Simulation summary

1. H-passivated Ge(111), reaction SiH2Cl2(g) + H* → SiHCl2* + H2(g) (exchange with a surface group; the two bonds swap partners) at a surface Ge atom, 1.25 nm² surface cell: r2SCAN+rVV10 (remark: not checked against measurements) activation energy with respect to the adsorbed reactant 2.18 eV, ETS − E(separated reactants) 1.97 eV, ΔE‡_rev (adsorbed products) 2.39 eV, energetic span δE, max(Ej − Ei) with state j after state i, desorption included 2.18 eV
2. α-cristobalite SiO2 cut along the (101) plane and hydroxylated to 4.9 Q³ Si–OH groups per nm², etch step (*O)3Si(CH3) + HF(g) → (*O)2SiF(CH3) + *OH (HF breaking the Si-O back bond), 1.63 nm² surface cell: HSE06-D3(BJ)//r2SCAN+rVV10 with a ωB97M-V cluster correction (remark: r2SCAN+rVV10 missed its lab check on barriers) reaction barrier measured from the adsorbed initial state 1.62 eV, energy of the transition state with respect to the infinitely separated reactants 1.03 eV, back-reaction barrier 0.46 eV
3. amorphous Si3N4 with 4.3 NH2 and 4.3 NH per nm², reaction N-H* + SiH2(NEt2)2 → N-SiH(NEt2)2* + H2 (SiH2(NEt2)2 = bis(diethylamino)silane), 2.33 nm² cell: HSE06-D3(BJ)//r2SCAN+rVV10 (remark: r2SCAN+rVV10 missed its lab check on barriers; its edge-sharing tetrahedra may be unusually reactive; one patch of a glass that a learned potential made; the slab has a lower form) energy barrier with respect to the adsorbed state 1.39 eV, energy of the transition state with respect to the separated reactants 0.38 eV
4. clean Si(001)-(2×1) with its surface layer replaced by Ge, reaction Si (adatom) + Ge (top layer) → Si (top layer) + Ge (adatom) (an adatom's exchange into the top layer), 2.36 nm² surface cell: rev-vdW-DF2//r2SCAN+rVV10 (remark: not checked against measurements) activation energy barrier (Ea) 0.78 eV, reverse barrier height Eb,rev 0.87 eV
5. OH,H-co-terminated Si(100)-(2×1), one OH and one H per dimer, with same-side placement of every OH in the row, etch step (*Si)2(*SiH)Si(OH) + H2O(g) + H2O(g) → (*Si)(*SiH)Si(OH)2 + *SiH + H2O(g) (H2O breaking the Si-Si back bond, with a second H2O as the proton's relay), 1.18 nm² surface cell: ωB97M-V//r2SCAN+rVV10 (remark: r2SCAN+rVV10 missed its lab check on barriers; a higher saddle may lie on the way) reaction barrier with respect to the adsorbed reactant 1.81 eV, ETS − E_separated reactants 0.60 eV, barrier for the reverse step, starting from the adsorbed products 1.64 eV
6. clean Mo(110), reaction Si(OH)(OtBu)3 → C12H27O4Si* + H* (by O-H scission; Si(OH)(OtBu)3 = tris(tert-butoxy)(hydroxy)silane), 1.12 nm² supercell: RPBE//r2SCAN+rVV10 (remark: r2SCAN+rVV10 missed its lab check on barriers; crowded by its periodic images; the adsorbed molecule has a nearly broken bond) energy barrier with respect to the adsorbed state -0.42 eV
7. clean (100) surface of TiN, reaction Ru(C6H6)(chd) → Ru(chd)* + C6H6* (Ru(C6H6)(chd) = (benzene)(1,3-cyclohexadiene)ruthenium) at a full inhibitor layer of acetylacetone (enol) (bound by Hacac → C5H7O2* + ½ H2; 3.4 per nm²), less one molecule per cell,, 1.78 nm² supercell: r2SCAN+rVV10 (remark: not checked against measurements; from a constrained structure, not a true saddle; its electronic state is in doubt) energy barrier with respect to the adsorbed state 1.44 eV
8. bare amorphous Al2O3, reaction SiMe3(NMe2) → SiC4H12N* + CH3* (SiMe3(NMe2) = (dimethylamino)trimethylsilane), 1.11 nm² cell: ωB97M-V//r2SCAN+rVV10 (remark: r2SCAN+rVV10 missed its lab check on barriers; one patch of a glass that a learned potential made) energy barrier with respect to the adsorbed state 0.98 eV, energy of the transition state with respect to the separated reactants -1.01 eV
9. Cu2O(100) slab with 5.6 bridge-bonded OH per nm² (native Cu oxide model), reaction HfCp2Me2 → Hf(C5H5)2Me* + Me* (with one of the surface's OH pulled off it and onto the Hf in the product's settled form, so that the unit has no bond to the surface; HfCp2Me2 = bis(cyclopentadienyl)dimethylhafnium), 1.43 nm² supercell: rev-vdW-DF2//r2SCAN+rVV10 (remark: r2SCAN+rVV10 missed its lab check on barriers) energy barrier with respect to the adsorbed state 1.03 eV, energy of the transition state with respect to the separated reactants 0.28 eV
10. bare anatase TiO2(101), etch step *Ti + *OH + HCl(g) → *Ti-Cl + H2O(g) (HCl turning OH into H2O; once the site has reacted with 1 HCl), 1.16 nm² surface cell: HSE06-D3(BJ)//r2SCAN+rVV10 (remark: not checked against measurements; the barrier may be largely the molecule's release from another site) reaction barrier with respect to the adsorbed reactant 0.55 eV, ETS − E_separated reactants -0.18 eV, barrier for the reverse step, starting from the adsorbed products 0.56 eV, highest overall barrier between any state and a later state, with the desorption step counted 0.69 eV
11. amorphous Si2N2O with 1.7 NH2, 3.4 OH and 3.4 NH per nm², reaction O-H* + HfCl4 → O-HfCl3* + HCl, 1.18 nm² cell: HSE06-D3(BJ)//r2SCAN+rVV10 (remark: r2SCAN+rVV10 missed its lab check on barriers; includes a surface proton's move; its edge-sharing tetrahedra may be unusually reactive; one patch of a glass that a learned potential made; the saddle may be that of another motion; the slab has a lower form) energy barrier with respect to the adsorbed state 1.00 eV
12. amorphous-phase HfAl2O5, reaction Al-O + NH3 → Al-NH2 + H-O of one molecule with one Al-O bond, one typical bond, r(Al–O) = 1.79 Å, CN(attacked Al) = 4 O, CN(leaving O) = 1 Al + 2 Hf, θ at O = 120°, 128° relative to the bond: rev-vdW-DF2 on r2SCAN+rVV10 geometries (remark: barely checked against measurements; a learned potential made the glass; other bonds change too; probably about 0.2 eV too low, to judge by coupled cluster on molecules; the search is unsure in glasses with a metal; includes the molecule's move from another atom, where it may react more easily; the attacked bond doesn't fully break; a higher saddle may lie on the way) reaction barrier measured from the molecule's most stable state beside the bond 2.59 eV